Computed values

When a N-on-Se substitution (site 1 of 2) in Pt3S2Se2Te2 (P3m1) (1 in every 8 substituted) is calculated with PET-MAD-S 1.6 (machine-learned potential) (remark: doubtful: it includes the strain energy of another functional's geometry), the substitution energy is 3.67 eV. When a Sn-on-P substitution (site 4 of 6) in RuP3 (P-1) (1 in every 36 substituted) is calculated with DFT-PBEsol, the substitution energy is 2.53 eV. We ran DFT-HSE06 on a P-on-O substitution in ferroelectric LiTaO3 (1 in every 24 substituted) and found that its substitution energy is 7.73 eV. When P substituting for Se in 2H-NbSe2 (P63/mmc) (1 in 16) is calculated with rev-vdW-DF2, the substitution energy is 1.11 eV. When a Rh-on-Cu substitution (site 2 of 2) in kesterite Cu2ZnSnSe4 (I-4) (1 in every 10 substituted) is calculated with PET-OMAD-S+D3(BJ) (machine-learned potential), the substitution energy is 1.26 eV. When an Y-on-Gd substitution in GdAg2 (I4/mmm) (1 in every 9 substituted) is calculated with DFT-PBEsol, the substitution energy is -0.16 eV. We ran PET-OMAD-S (machine-learned potential) on an As-on-Sb substitution in RbKNaSb (P-3m1) (1 in every 8 substituted) and found that its substitution energy is 0.36 eV. We ran r2SCAN+SOC on a Sn-on-Zn substitution in Mg4Au2Zn (R-3m) (1 in every 7 substituted) (remark: doubtful: it includes the strain energy of another functional's geometry) and found that its substitution energy is 0.59 eV. We ran r2SCAN+D3(BJ)-ATM on As substituting for C (site 1 of 4) in SnSi5C4Ge2 (Pmm2) (1 in 16) (remark: doubtful: it includes the strain energy of another functional's geometry) and found that its substitution energy is 0.70 eV. When an In-on-Ga substitution in LaPd4Ga (Cmmm) (1 in every 6 substituted) is calculated with optB88-vdW (remark: doubtful: it includes the strain energy of another functional's geometry), the substitution energy is 0.55 eV. When a Sn-on-W substitution in BaW4O12 (Im-3m) (1 in every 8 substituted) is calculated with DFT-r2SCAN (remark: doubtful), the substitution energy is 2.47 eV. When a Cu-on-Pt substitution in skutterudite BaPt4Ge12 (1 in every 8 substituted) is calculated with PET-MAD-S 1.6 (machine-learned potential), the substitution energy is 1.75 eV.